With r²SCAN on HSE06 geometries, we obtain for Y_{Zr}–Al_{Zr} in monoclinic zirconium dioxide (charge -1, spin 1/2, about C1 symmetry, nucleus: Zr with 7 O at 2.05 to 2.28 Å, 6.76 Å from the atom with the most spin) (remark: this charge is never the stable one) a CQ(⁹¹Zr) of -23.5 MHz and a spin-up minus spin-down electron count in the atom's Voronoi cell of 0.000 electrons.

Calculations on Mg on Hf's site next to W on Hf's site in HfZrO4 (space group Pc) (polar orthorhombic phase, Hf and Zr in alternate (001) planes, charge -2, spin 1, about C1 symmetry, nucleus: Zr with 7 O at 2.03 to 2.26 Å, 3.4 Å from the atom with the most spin) with r²SCAN on HSE06 geometries (remark: not checked against measurements) yield a CQ(⁹¹Zr) of -19.9 MHz.

Calculations on Zr_{Si}–Hf_{Si} in α-quartz silicon dioxide (charge +1, spin 1/2, about C1 symmetry, nucleus: Zr with 6 O at 1.90 to 2.82 Å, part of the defect, 2.19 Å from the atom with the most spin) with HSE06 hybrid DFT yield a CQ(⁹¹Zr) of -64.2 MHz, a η of 0.51, a spin-up minus spin-down electron count in the atom's Voronoi cell of -0.020 electrons, an atomic s spin population ρs (PAW sphere) of -0.004 electrons, a local p-channel spin population (PAW-sphere projection) of -0.001 electrons and a d-projected spin magnetization within the atom's PAW sphere of -0.015 electrons.

Calculations on V_{O}–Al_{Si} in zircon (ZrSiO₄) (charge 0, spin 1/2, about Cs symmetry, nucleus: Zr with 7 O at 2.09 to 2.23 Å, 3.07 Å from the atom with the most spin) with r²SCAN on HSE06 geometries yield a CQ(⁹¹Zr) of -37.5 MHz and a spin-up minus spin-down electron count in the atom's Voronoi cell of 0.110 electrons.